PBEsol gives orthorhombic LiCuZnHfS4 (space group #16) a theoretical energy gap of 1.30 eV.